DFT results

Boltzmann equation in r2SCAN gives DyAlCO [P63mc] a proportion of κL due to wave-like phonon tunnelling at room temperature (Boltzmann equation, r2SCAN) of 0.99 %, a lattice thermal conductivity anisotropy ratio κ_max/κ_min at room temperature (BTE, r2SCAN) of 1.06, a lowest directional κL at room temperature (r2SCAN, phonon BTE) of 17.17 W/(m K), an average phonon linewidth-to-frequency ratio at room temperature from the Boltzmann transport equation with r2SCAN of 1.30 %, a mean κ_lat at room temperature obtained by solving the phonon Boltzmann equation with r2SCAN force constants of 17.90 W/(m K) and a r2SCAN orientationally averaged lattice thermal conductivity κ_lat for 20 nm grains at room temperature of 5.06 W/(m K).

HSE06 predicts that Ge3 O8 Sr2 [C2/m, #12] has a calculated direct gap Eg^dir of 5.03 eV, a ρ of 5.29 g/cm^3 and an energy relative to competing phases of 59 meV per atom.